Compound	Method	Remark	Thermochemical threshold at 0 K [eV]
Cl⁻ production by DEA to gas-phase PbCl3 with PbCl2 as the neutral fragment	r2SCAN-D4//ωB97X-D3(BJ)	not checked against measurements	-2.29